Calculated properties

AlB2 in P6/mmm by anisotropic Eliashberg theory in PBEsol => Tc (aniso. Eliashberg) 2.4 K